Simulation summary

We ran HSE06 on r2SCAN geometries on a Ga atom (bonded to 4 O; to 5 O without the defect; 2.56 Å from the defect) at an O vacancy (charge +2; the missing O was bonded to 3 Ga; nearest metals Ga at 2.2 Å, Ga at 2.6 Å, Ga at 2.9 Å, Ga at 3.1 Å and Ga at 3.1 Å) in amorphous indium-gallium oxide (1:5 In:Ga) (remark: such values missed their lab check; a learned potential made the glass) and found that its C_Q(⁷¹Ga) is -20.8 MHz.
We ran DFT-r2SCAN on a Ga atom (bonded to 5 O; 3.61 Å from the defect) at an O vacancy (charge +2; the missing O was bonded to 2 Ga and 2 Zn; nearest metals Ga at 2.2 Å, Ga at 2.4 Å, Zn at 2.5 Å, Zn at 2.8 Å and Ga at 3.4 Å) in amorphous gallium-zinc oxide (5:1 Ga:Zn) (remark: such values missed their lab check; a learned potential made the glass) and found that its C_Q(⁷¹Ga) is 18.5 MHz and its EFG asymmetry parameter η is 0.68.
When a Ga atom (bonded to 5 O at 1.87 to 2.05 Å) in a-In–Ga–Zn–O with cation ratio In:Ga:Zn = 3:2:1 (defect-free, melt-quenched sample 7) is calculated with r2SCAN with semicore states (remark: such values missed their lab check; a learned potential made the glass), the C_Q(⁷¹Ga) is -16.3 MHz.
We ran DFT-r2SCAN on a Ga atom (bonded to 5 O; 3.47 Å from the defect) at an O vacancy holding two H (charge +2; as one H on metal and a hydroxyl; the missing O was bonded to 2 In and 2 Ga; nearest metals Ga at 1.9 Å, In at 2.2 Å, In at 2.3 Å, Ga at 3.3 Å and Ga at 3.5 Å) in amorphous indium-gallium oxide (2:1 In:Ga) (remark: such values missed their lab check; a learned potential made the glass) and found that its C_Q(⁷¹Ga) is 16.4 MHz and its EFG asymmetry parameter η is 0.62.